polar orthorhombic Hf0.5Zr0.5O2 (space group Pca2₁) ((001) film at -3% biaxial strain, one quasi-random Hf16Zr16O64 cell) was studied in r2SCAN+rVV10, where its mean Bader charge on Hf atoms equals 2.72 e, its mean Bader charge on Zr atoms equals 2.68 e and its mean Bader charge on O atoms equals -1.35 e. Within r2SCAN meta-GGA, hafnium(III) nitride (HfN) [#225] is found to have an average Bader charge of Hf of 2.02 e and an average Bader charge of N of -2.02 e.